First-principles data

1. In₂Ga₂As₃Sb (P3m1, trigonal), at 1.5 GPa: optB88-vdW theoretical energy gap 0.00 eV